Simulation summary

| crystal | theory | remark | result |
|---|---|---|---|
| an adatom of Ru on free-standing monolayer h-BN | rev-vdW-DF2 | - | stable charge state at midgap Fermi level 0.00 e |
| free-standing monolayer 2H-WS2 with V replacing W beside a missing S atom | dielectric-dependent range-separated hybrid r²SCAN | - | stable charge state at midgap Fermi level -1 e; stable charge state, max. 1 e; most negative stable charge state -1 e |
| tellurium adatom on a free-standing trigonal-prismatic (2H) MoTe2 monolayer | HSE06 | a charge is only barely stable | stable charge state at midgap Fermi level 0.00 e; stable charge state, max. 0.00 e; most negative stable charge state -1 e |
| NO on S's site in free-standing monolayer 2H-MoS2 | rev-vdW-DF2 | the same atoms are lower as another defect | stable charge state at midgap Fermi level 0.00 e |
| Pd_W point defect in suspended monolayer 2H-WSe2 | rev-vdW-DF2 | - | stable charge state at midgap Fermi level 0.00 e |